Task: estimate the hybrid DFT (HSE06) result for Ca5Mg3C16 [Fmmm].
Answer: density 2.054 g/cm³, mean distance to the nearest neighbour 1.623 Å, lattice constant a 10.49 Å, lattice constant b 11.41 Å, lattice constant c 12.58 Å and mean distance from Mg to its 2 nearest neighbours 2.175 Å

Task: estimate the HSE12 result for a phosphorus-for-sulfur substitution (P(S)) in a sheet of In2TeS (1 of 9 replaced) (remark: doubtful).
Answer: electron affinity 5.2 eV

Q: What does r2SCAN+rVV10 give for neutral antisite titanium on the nickel sublattice (Ti(Ni)) (site 4 of 4) in Ti5Ni5Ge6 [Pm] (calculated in a cell of 32 atoms)?
A: The density of states within about 0.4 eV of the Fermi level is 0.685 states/eV per atom.

Q: What does HSE03 give for Al4Co4Ni4CuAg3 [Immm] (remark: doubtful: it relaxed to a cell whose proportions differ from the given one's by over 8%)?
A: The magnetic moment is 0.4 μB/atom.

Q: What does OFR2 give for a zirconium-for-hafnium substitution (Zr(Hf)) in Ca2HfO4 [Pbam] (1 of 4 replaced) (remark: doubtful: it includes the strain energy of another functional's geometry)?
A: The substitution energy is 0.4 eV.

Task: estimate the MACE-MPA-0 (machine-learned potential) result for neutral antisite hafnium on the antimony sublattice (Hf(Sb)) (next to 3 Hf and 3 Zr) in HfZr3Sb2As2 [P3m1] (32-atom supercell, referenced to the pure elements).
Answer: formation energy 3.9 eV

Task: estimate the r2SCAN+SOC result for a cadmium-for-tantalum substitution (Cd(Ta)) in Ta2Co [I4/mcm] (1 of 16 replaced).
Answer: density of states within about 0.4 eV of the Fermi level 0.874 states/eV per atom

Task: estimate the optB88-vdW result for the Hf6GaP2 (10-10) surface [P-62m] (d_slab = 12.3 Å) (remark: doubtful: it includes the strain energy of another functional's geometry).
Answer: surface energy 1.9 J/m2

Task: estimate the DFT (r2SCAN) result for a neutral H interstitial in VCuAl [I4mm] (27-atom cell, from the pure elements).
Answer: formation energy 0.0 eV

Q: What does rMS-RPBEl give for Cs2UI5Br [I4mm] (remark: doubtful: it includes the strain energy of another functional's geometry)?
A: The energy of mixing from Cs2UBr6 and Cs2UI6 in the Fm-3m structure is -3.809 meV/atom.

Q: What does PBEsol+DMFT give for the W2Mo (001) surface [I4/mmm] (d_slab = 9.4 Å)?
A: The largest lasting moment of a d shell in the paramagnet is 0.040 μB, the largest instantaneous moment of a d shell is 1.699 μB and the mass enhancement of the quasiparticles is 1.012.

Task: estimate the rev-vdW-DF2 result for Hf2PtS2TeSe3 [Cm] (remark: doubtful: the gap is so narrow that the bands may be inverted).
Answer: hole mass (harmonic mean over directions) 0.315 m_e

Task: estimate the DFT (r2SCAN) result for the (100) surface of TiNbMoCo [Imm2] (8.0 Å film) (remark: doubtful: the cells may differ in a second way, such as a distortion that only some of them made, so their differences needn't come from the stated change).
Answer: magnetic moment 0.3 μB/atom

Task: estimate the SCAN result for a neutral silver vacancy defect (Vac(Ag)) in YAg4Al8 [C2/m] (calculated in a cell of 26 atoms).
Answer: density of states within about 0.4 eV of the Fermi level 0.298 states/eV per atom

Task: estimate the BEEF-vdW result for the (010) surface of Bi3SbTe6 [P21/m] (8.6 Å film) (remark: doubtful: it includes the strain energy of another functional's geometry).
Answer: surface energy 0.2 J/m2

Q: What does DFT-PBEsol give for HfTiV10 [C2/m]?
A: The density of states within about 0.4 eV of the Fermi level is 1.605 states/eV per atom and the highest zone-centre vibration of the computed cell is 262.2 cm⁻¹.

Task: estimate the DFT (r2SCAN) result for neutral antisite arsenic on the phosphorus sublattice (As(P)) (site 2 of 7) in In5Al3P7As [R3m] (calculated in a cell of 64 atoms).
Answer: calculated widest gap near the Fermi level 1.145 eV and calculated gap between filled and empty levels 1.145 eV

Task: estimate the optPBE-vdW result for a fluorine-for-oxygen substitution (F(O)) in matlockite-type EuOCl (1 of 8 replaced).
Answer: density of states within about 0.4 eV of the Fermi level 1.827 states/eV per atom, spin polarisation near the Fermi level 100 %, net spin moment of the cell 49 μB and largest spin moment on one atom 6.127 μB

Q: What does hybrid DFT (HSE06) give for a molybdenum-for-vanadium substitution (Mo(V)) (site 3 of 3) in V3WAl2C2 [P3m1] (1 of 12 replaced)?
A: The density of states within about 0.4 eV of the Fermi level is 0.421 states/eV per atom.

Q: What does WC give for Na3LiWO5 [P-1]?
A: The calculated smallest direct gap is 3.640 eV.

Task: estimate the DFT-PBEsol result for Fe4Pd5 [I4/mmm].
Answer: magnetic moment 1.5 μB/atom

Task: estimate the DFT (r2SCAN) result for a neutral iron vacancy defect (Vac(Fe)) in BaMnFeAs2 [I-4m2] (calculated in a cell of 25 atoms).
Answer: largest spin moment on one atom 3.893 μB

Q: What does BEEF-vdW give for the neutral cobalt self-interstitial (Co(i)) in CaCoOS [Cmc2_1] (calculated in a cell of 32 atoms) (remark: doubtful: the moment doesn't fit the electron count, so bands are partly filled on this k-mesh)?
A: The net spin moment of the cell is 2.649 μB and the largest spin moment on one atom is 2.152 μB.

Q: What does DFT-PBEsol give for TaWAu [P4/nmm]?
A: The density of states within about 0.2 eV of the Fermi level is 0.696 states/eV per atom, the shear modulus (Hill average) is 73.38 GPa, the Young's modulus (Hill average) is 200.6 GPa, the elastic constant C11 is 316.7 GPa, the elastic constant C12 is 242.1 GPa and the elastic constant C13 is 199.4 GPa.